With HSE, we obtain for ordered Hg0.4Zn0.6S (1 0 0) [Imm2] (3.9 Å film) a surface energy of 0.25 J m-2. Calculations on the (010) surface of double perovskite Ca2FeOsO6 [P21/c] (11.0 Å film) with GGA-PBEsol (remark: doubtful) yield a surface energy of 1.26 J m-2. Calculations on the (100) surface of HfTa2Ge2 [P4/mbm] (10.4 Å film) with vdW-DF3-opt2 (remark: doubtful: it includes the strain energy of another functional's geometry) yield a surface energy of 2.48 J m-2. Calculations on the (110) surface of Hf4CuZn3 [P4/mmm] (9.1 Å film) with HSE (remark: doubtful: it includes the strain energy of another functional's geometry) yield a surface energy of 1.91 J m-2. With r²SCAN, we obtain for double perovskite In2MnNiO6 (0 1 0) (5.3 Å film) a surface energy of 1.50 J m-2. Calculations on BaFe2Si2 (1 0 0) [I4/mmm] (8.1 Å film) with GGA-PBEsol yield a surface energy of 1.25 J m-2. Calculations on Y4RuNi3 (1 1 0) [P4/mmm] (7.1 Å film) with r2SCAN+rVV10 (remark: doubtful: it includes the strain energy of another functional's geometry) yield a surface energy of 1.61 J m-2. With PET-MAD-S 1.6 (machine-learned potential), we obtain for ZrNiGa (10-10) [P-62m] (17.7 Å film) a surface energy of 2.26 J m-2. Calculations on the (101) surface of Pt4Au [I4/m] (10.0 Å film) with GGA-PBEsol yield a surface energy of 2.14 J m-2. With PET-OMAD-S (machine-learned potential), we obtain for Pd8AgGa2 (1 1 0) [C2/m] (11.4 Å film) a surface energy of 1.65 J m-2. With HSE, we obtain for ZrTaCoSi2 (1 0 0) [I-4m2] (3.8 Å film) (remark: doubtful: it includes the strain energy of another functional's geometry) a surface energy of 2.10 J m-2. With DFT-LDA, we obtain for WCuAl (0001) [P3112] (8.5 Å film) (remark: doubtful: it includes the strain energy of another functional's geometry) a surface energy of 2.12 J m-2. With WC, we obtain for Au3Ag2In (1 0 0) [Pmmn] (9.6 Å film) (remark: doubtful: it includes the strain energy of another functional's geometry) a surface energy of 1.08 J m-2. Calculations on Au3In3Sn (10-11) [R-3] (13.1 Å film) with GGA-PBEsol yield a surface energy of 0.54 J m-2. With HISS, we obtain for Y2CuO4 (1 1 0) [Cmce] (4.9 Å film) (remark: doubtful: it includes the strain energy of another functional's geometry) a surface energy of 1.81 J m-2. Calculations on RbCaCl3 (11-20) [R3c] (7.5 Å film) with BEEF-vdW (remark: doubtful: it includes the strain energy of another functional's geometry) yield a surface energy of 0.29 J m-2.